First-principles data

[DFT (PBEsol)] indium(III) phosphide (F-43m), ordered substitutional alloy with Sb occupying 1/8 of the P sites, neutral In8P7Sb cell of symmetry F-43m: average cell edge a reduced to the host unit cell = 5.960 Å